Simulation summary

* transition state in the aqueous oxidation of the Ge-H bond of GeH2(SiH3)-H (a cluster model of SiGe) by ClO⁻, 3 further explicit waters, etchant at 1 mol/L, one-step oxidation; at this point: Ge-O forms, H-O forms, Ge-H breaks and O-Cl breaks: ωB97M-V/SMD//B3LYP-D4 Ge-H WBO (bond to leaving group) 0.63, central Ge atomic charge (IAO) 0.24 e, IAO-derived partial atomic charge on the H being displaced 0.07 e, Ge-O Wiberg bond order (forming bond) 0.14